Relaxed structures from a DFT study of these cases:
- a top Hf atom (originally bonded to 6 O) carrying 1 Me2amd (the surface has 1 H on its O atoms; Me2amd = N,N'-dimethylacetamidinate) on bare monoclinic HfO2(-111)
- a top Hf atom (originally bonded to 6 O) carrying 2 Me2amd (the surface has 2 H on its O atoms; Me2amd = N,N'-dimethylacetamidinate) on bare monoclinic HfO2(-111)
- the reaction Hf(Me2amd)* + H(Me2amd)(g) → Hf(Me2amd)2* + H* (on O) (Me2amd = N,N'-dimethylacetamidinate) at a top Hf atom (originally bonded to 6 O) on bare monoclinic HfO2(-111)

They can include metastable forms and reference structures, such as a clean host or a free molecule. Learned potentials proposed many of the starting structures, and made any amorphous part.

A slab (C8H20Hf36N4O72), relaxed in r2SCAN+rVV10 with the first 36 atoms held:
140
Lattice="11.8704 0 0 -4.9449 11.0328 0 0 0 27.5" pbc="T T F"
O 7.925 3.174 6
O 2.319 6.852 6
O -3.286 10.529 6
O 10.59 0.415 6.448
O 4.985 4.093 6.448
O -0.62 7.771 6.448
O 4.385 0.5 6.553
O -1.22 4.177 6.553
O 5.045 7.855 6.553
O 8.164 0.628 6.949
Hf 9.442 2.306 6.904
O 2.559 4.306 6.949
Hf 3.837 5.984 6.904
O -3.046 7.983 6.949
Hf -1.768 9.662 6.904
O 1.771 1.988 7.136
O 8.036 5.665 7.136
O 2.431 9.343 7.136
Hf 3.791 2.556 7.16
Hf -1.815 6.234 7.16
Hf 4.451 9.911 7.16
Hf 6.25 0.095 7.445
Hf 0.579 0.316 7.425
Hf 0.645 3.773 7.445
Hf 6.844 3.994 7.425
Hf 6.91 7.45 7.445
Hf 1.239 7.671 7.425
O 5.826 2.099 7.943
O 0.221 5.776 7.943
O 6.486 9.454 7.943
O -0.571 2.208 8.154
O 5.695 5.886 8.154
O 0.089 9.564 8.154
O 8.513 3.061 8.492
O 2.908 6.738 8.492
O -2.697 10.416 8.492
O 3.73 2.909 9.131
O -1.872 6.556 9.132
O 4.4 10.258 9.127
O 6.645 0.18 9.491
O 1.03 3.855 9.521
O 7.302 7.53 9.5
O 0.232 0.28 9.742
O 6.492 3.953 9.731
O 0.884 7.622 9.731
Hf 5.483 2.026 10.011
Hf 6.141 9.387 10.047
Hf -0.115 5.714 10.081
O 4.216 0.434 10.168
O -1.385 4.095 10.233
O 4.866 7.79 10.174
Hf -0.291 2.258 10.332
Hf 5.963 5.955 10.279
Hf 0.387 9.605 10.261
Hf 8.537 3.519 10.465
Hf 2.917 7.207 10.486
Hf -2.666 10.879 10.465
O 9.641 1.678 10.586
O 4.043 5.355 10.559
O -1.551 9.036 10.567
Hf -2.793 7.436 10.748
Hf 8.398 0.064 10.752
Hf 2.762 3.8 10.761
O 1.783 1.838 11.04
O 8.003 5.511 11.05
O 2.419 9.195 11.039
O -3.966 9.27 11.249
O 7.214 1.921 11.263
O 1.64 5.611 11.303
O 4.516 2.877 11.623
O 5.169 10.223 11.649
O -1.118 6.542 11.652
O 5.991 6.454 12.32
O 0.429 10.128 12.265
O -0.242 2.662 12.409
O 8.803 3.574 12.575
O 3.261 7.276 12.577
O -2.335 10.936 12.58
O 8.049 0.023 12.842
O -3.206 7.38 12.838
O 2.402 3.648 12.873
Hf 1.509 1.682 13.169
Hf 7.662 5.435 13.155
O 0.233 0.12 13.306
Hf 7.598 2.001 13.306
Hf 2.081 9.136 13.287
Hf -3.642 9.338 13.296
Hf 2.051 5.722 13.465
O 0.84 7.477 13.453
Hf 4.487 3.176 13.572
O 6.525 3.802 13.702
Hf 5.161 10.667 13.699
O 0.132 5.042 13.814
Hf -1.133 6.927 13.759
O 5.724 1.453 13.877
Hf -1.336 3.58 13.934
Hf 4.877 7.204 13.907
O 6.369 8.805 13.922
Hf -0.521 10.805 13.861
O 4.111 5.139 13.957
O 9.456 5.358 14.062
O 9.432 1.704 14.215
O -1.767 9.014 14.234
O 3.272 1.623 14.319
O 3.932 9.115 14.289
O 0.993 9.895 14.765
O 6.565 6.266 14.898
O 2.925 6.771 15.174
N 0.445 2.114 15.255
H 6.305 5.483 15.394
H 1.184 4.063 15.47
H 2.462 7.508 15.59
N 11.107 0.116 15.741
C 0.157 1.006 16.036
C 1.256 3.114 15.993
N -0.919 6.479 15.957
H 0.081 8.32 15.978
H 2.308 2.829 16.067
N -1.504 4.192 16.133
H 9.769 2.226 16.474
H 4.896 9.67 16.476
C -1.265 5.398 16.668
C -0.388 7.634 16.685
C 5.852 10.123 16.74
H 6.594 9.316 16.758
C 9.908 3.145 17.039
H 0.865 3.297 16.995
H 1.991 1.182 17.152
H -1.168 8.207 17.204
C 0.985 0.796 17.287
H 0.376 7.347 17.416
H 8.945 3.389 17.505
H -3.893 10.771 17.527
H 5.759 10.539 17.746
H -1.256 2.938 17.855
H 0.551 1.302 18.153
C -1.376 5.523 18.172
H 9.568 5.071 18.523
H -1.354 6.554 18.505
H -0.558 4.989 18.667
